DFT results

IrO$_{2}$ (space group P4$_{2}$/mnm, #136), helium trapped by the iridium vacancy, nearest neighbors of He: 6 O by DFT-r2SCAN → minimum He-O distance 2.07 angstrom, off-center displacement of He from the vacancy at the nearest ideal Ir site 0.00 angstrom